r²SCAN+rVV10 predicts that Ba<sub>2</sub>AlTiTe<sub>5</sub> (space group Cmc2<sub>1</sub>) has a Curie-Weiss temperature θ<sub>CW</sub> of 118 K.